Calculated properties

Calculations on inward diffusion of C at the N-terminated ε-TaN(10-11) surface (C coverage 1.2 × 10¹⁴ cm⁻², on-surface → subsurface (to 2.15 Å depth), lowest-energy site for each) with r2SCAN+rVV10 + harmonic transition-state theory on rescaled rev-vdW-DF2 geometries and vibrations (remark: not checked against measurements; rough, as the saddle is mainly a motion of other atoms) yield a log₁₀ k (T = 200 °C, k in s⁻¹) of -8.7, a log₁₀ k (T = 300 °C, k in s⁻¹) of -4.9 and a log₁₀ k (T = 400 °C, k in s⁻¹) of -2.3.

With transition-state theory on r2SCAN+rVV10, we obtain for the reaction La-O + NH3 → La-NH2 + H-O of one molecule with one La-O bond in La2Si2O7 glass (attack at La in 7-fold O coordination, breaking a typical 2.68 Å bond to O, which has 1 Si and 3 La nearest neighbors and bond angles of 88°, 102° and 105° with that bond) (remark: not checked against measurements; a learned potential made the glass; other bonds change too; may be several orders of magnitude too high; the search is unsure in glasses with a metal; rough, as the saddle's unstable mode wasn't resolved; a higher saddle may lie on the way; no tunnelling or back reaction) an intrinsic rate constant at 25 °C with the molecule in place at the bond (log10 of the value in s⁻¹) of 0.4.

With rev-vdW-DF2 + harmonic transition-state theory, we obtain for S penetration into W(100) (1.2 S atoms/nm², from the most stable surface site to the most stable site 2.15–4.3 Å below the surface) (remark: not checked against measurements; the saddle leads to a state with a displaced host atom) a log₁₀ k (T = 200 °C, k in s⁻¹) of -55.5, a log₁₀ k (T = 300 °C, k in s⁻¹) of -43.7 and a log₁₀ k (T = 400 °C, k in s⁻¹) of -35.3.

With BEEF-vdW + harmonic transition-state theory on rescaled rev-vdW-DF2 geometries and vibrations, we obtain for migration of atomic boron into the Ir(211) stepped surface (1.4 B atoms/nm², from the lowest-energy site within 2.15 Å below the surface to the lowest-energy site at a depth of 2.15–4.3 Å) (remark: not checked against measurements) a log₁₀ k (T = 200 °C, k in s⁻¹) of -12.1, a log₁₀ k (T = 300 °C, k in s⁻¹) of -7.7 and a log₁₀ k (T = 400 °C, k in s⁻¹) of -4.6.

Calculations on F migration toward the Al/Ir-terminated (110) face of IrAl from just beneath it (3 F adatoms per cell (5.9 nm⁻²), the most weakly bound one resurfacing from its preferred site at most 2.15 Å deep to its preferred surface site while the rest remain adsorbed) with r2SCAN+rVV10 + harmonic transition-state theory on rescaled rev-vdW-DF2 geometries and vibrations (remark: not checked against measurements; a whole plane shifted sideways, so it may depend on the slab's size; the saddle leads to a state with another adatom moved) yield a log₁₀ k (T = 200 °C, k in s⁻¹) of 12.1, a log₁₀ k (T = 300 °C, k in s⁻¹) of 12.3 and a log₁₀ k (T = 400 °C, k in s⁻¹) of 12.4.

With RPBE + harmonic transition-state theory on rescaled rev-vdW-DF2 geometries and vibrations, we obtain for near-surface outward diffusion of atomic N in the Al-terminated RuAl(100) slab (5.6 at./nm² of adsorbed N (4 per simulation cell), weakest-bound atom migrating from the deeper (2.15–4.3 Å) to the shallower (≤ 2.15 Å) subsurface region, most stable site in each, others as surface spectators) (remark: not checked against measurements) a log₁₀ k (T = 200 °C, k in s⁻¹) of -4.4, a log₁₀ k (T = 300 °C, k in s⁻¹) of -1.4 and a log₁₀ k (T = 400 °C, k in s⁻¹) of 0.8.

Calculations on the reaction Se-Se + HBr → Se-Br + H-Se of one molecule with one Se-Se bond in GeSe2 glass (representative 2.35 Å Se–Se bond, attacked Se with 1 Se + 1 Ge neighbours, leaving Se with 1 Se + 1 Ge at 91° to the bond) with transition-state theory on r2SCAN+rVV10 (remark: not checked against measurements; a learned potential made the glass; may be several orders of magnitude too high; no tunnelling or back reaction) yield an intrinsic rate constant at 25 °C with the molecule in place at the bond (log10 of the value in s⁻¹) of -9.6.

Calculations on outward migration of hydrogen at Ru(10-10) (adsorbed hydrogen at 14.4 atoms/nm² (10 per cell), the least strongly bound atom going from its preferred site ≤2.15 Å deep to its preferred surface site, co-adsorbates left on the surface, classical hopping without tunneling) with BEEF-vdW + harmonic transition-state theory on rescaled rev-vdW-DF2 geometries and vibrations (remark: not checked against measurements; the saddle leads to a state with another adatom moved) yield a log₁₀ k (T = 200 °C, k in s⁻¹) of 8.5, a log₁₀ k (T = 300 °C, k in s⁻¹) of 9.3 and a log₁₀ k (T = 400 °C, k in s⁻¹) of 9.9.